First-principles data

Task: estimate the r2SCAN ΔSCF result for Ga on Ge's site next to Si on Ge's site in diamond-cubic Ge in Fd-3m (at the measured lattice, charge -1, atom: Ga with 1 Si at 2.38 Å and 3 Ge at 2.43 Å, part of the defect) (remark: such values missed their lab check, which had only other elements; one k-point can split like atoms by about 0.3 eV).
Answer: Ga 2p BE shift referenced to the gallium-on-germanium defect with charge -1 -0.02 eV, Ga 2p initial-state CLS vs. Ga_Ge (q = -1) -0.01 eV and final-state contribution to the Ga 2p core-level shift relative to Ga on the Ge site in charge state -1 -0.01 eV

Task: estimate the harmonic transition-state theory on RPBE//rev-vdW-DF2 result for the reaction CH3OH* → CH3* + OH* on Ru(10-15) precovered with 1.8 acac per nm² (1.69 nm² cell, acac: acetylacetonate) (remark: the barrier may be too high, as the path starts above the reactants' lowest state).
Answer: log10(k$_1$/s⁻¹), forward step, T = 200 °C -6.4, log10(k$_1$/s⁻¹), forward step, T = 300 °C -3.0, log10(k$_1$/s⁻¹), forward step, T = 400 °C -0.6, log10 of the reverse rate coefficient in s⁻¹ per surface site at 300 °C, for unit coverages of the reacting species -11.8 and log10 of the reactive sticking coefficient at 300 °C, neglecting site blocking by the layer -15.7

Task: estimate the LAK on r2SCAN geometries result for an O atom (bonded to 1 Ga and 3 Zn; 3.65 Å from the defect) at an O vacancy (charge 0; the missing O was bonded to 2 Ga and 1 Zn; nearest metals Ga at 1.5 Å, Ga at 1.6 Å, Zn at 1.9 Å, Ga at 3.5 Å and Zn at 3.5 Å) in amorphous multicomponent oxide with In, Ga and Zn cations in a mole ratio of 1:3:2 (remark: such values missed their lab check; a learned potential made the glass).
Answer: ¹⁷O quadrupolar coupling constant C_Q 3.86 MHz

Q: What does ωB97M(2) with measured sublimation enthalpies give for the gas-to-solid reaction forming one W(s) from WBr5(g) and 5/2 HCHO(g), with 5/2 CO(g) and 5 HBr(g) as by-products (remark: the same calculation in ωB97M-V missed its lab check)?
A: The ΔH_298K for the reaction is 0.66 eV.

Task: estimate the harmonic transition-state theory on RPBE//rev-vdW-DF2 result for the reaction Ir(EtCp)(chd)* → Ir(chd)* + (EtCp)* on Ir(111) precovered with 5.6 NH per nm² (1.61 nm² cell, chd: 1,3-cyclohexadiene) (remark: counts from the reactant's rearranged layer; the top may be too high, as its layer is in a higher form than the reactant's; the search may have missed a lower arrangement of the layer; the path may rise further; only an estimate, as no saddle converged; may be too fast, as any rise to the separated fragments isn't counted).
Answer: log10 of the reactive sticking coefficient at 300 °C, neglecting site blocking by the layer -27.0

Q: What does ωB97M-V//ωB97X-D3(BJ) give for the ligand-exchange pathway from SiHF$_3$ + BH$_3$ to SiH$_2$F$_2$ + BH$_2$F in the gas phase (remark: not checked against measurements)?
A: The 298 K reaction enthalpy is 9.8 kJ mol⁻¹, the ΔG$_r$ at 1 bar and 100 °C is 2.9 kJ mol⁻¹, the ΔG$_r$ at 1 bar and 200 °C is 1.3 kJ mol⁻¹, the ΔG$_r$ at 1 bar and 300 °C is -0.2 kJ mol⁻¹ and the ΔG$_r$ at 1 bar and 400 °C is -1.7 kJ mol⁻¹.

Q: What does r2SCAN+rVV10 on rescaled rev-vdW-DF2 geometries give for the Mo(100) slab with a single Ni-for-Mo substitution at 3.0 Å depth (remark: the same calculation in rev-vdW-DF2 missed its lab check on pure metals; reference state: run without spin, though it may be magnetic)?
A: The energy of segregation from the corresponding site 4.6 Å deep to this site (negative if favorable) is 0.05 eV.

Q: What does r2SCAN meta-GGA give for substitutional carbon (C_O) with additional hydrogen near the a-SiO$_2$/a-InGaZnO$_4$ heterointerface (at a depth of 2.2 Å in amorphous InGaZnO$_4$ from interface 2) (remark: one site in one model; a metastable level in HSE06; the glass itself may hold the carrier; the same calculation in HSE06 missed its lab check)?
A: The thermodynamic charge-state transition energy (0/-1) measured from the valence band top of amorphous InGaZnO$_4$ is 1.49 eV.

Task: estimate the r2SCAN+rVV10 result for dicobalt hexacarbonyl tert-butylacetylene adsorbed on hydroxylated monoclinic HfO2(-111), with 2.3 terminal OH, 2.3 bridging OH and 2.3 H2O per nm² (adsorbed as the whole molecule, 0.76 per square nanometre).
Answer: q$_{ads}$ (Bader, net) -0.02 e and ΔE$_{vac}$ on adsorption 0.02 eV

Q: What does r2SCAN+rVV10 give for a rearranged form of bare β-Ga2O3(010), after adsorbing 15.3 HCl per nm² (1.37 nm² cell) (remark: a rebuilt layer, which a real surface needn't reach)?
A: The pre-modification mean Bader charge of surface Ga that becomes bonded to 1 added Cl is 1.97 e and the mean Ga–O back-bond length before modification, for back bonds that stay intact, surface Ga bonded to 1 of the added Cl is 1.922 angstrom.

Q: What does PBEsol on HSE06 geometries give for Cl on O's site next to Si on Al's site in alpha-Al2O3 in R-3c (charge +1, spin 1/2, about C1 symmetry, nucleus: Cl with 3 Al at 2.12 to 2.23 Å and 1 Si at 2.38 Å, part of the defect, 2.38 Å from the atom with the most spin) (remark: this charge is never the stable one; the isotropic part lacks core polarization; in a test radical the isotropic part was over 25% off the all-electron value)?
A: The isotropic hyperfine parameter A$_{iso}$ of chlorine-35 is 65.9 MHz and the anisotropic ³⁵Cl hyperfine parameter b (A∥ = a + 2b) is 10.7 MHz.

Q: What does optB88-vdW//rev-vdW-DF2 give for SiF adlayer on the Rh(100) surface (slab cell with a surface area of 1.16 nm²)?
A: The integral formation energy per adsorbate at 13.8 nm⁻² coverage, vs. HF(g), SiH$_4$(g) and H$_2$(g) is -2.87 eV.